DFT results

* WTiHf₄ (Amm2): PBEsol ΔE_f 0.10 eV per atom
* Y₂SiSe (R-3m): r2SCAN+D3(BJ) ΔE_f -1.56 eV per atom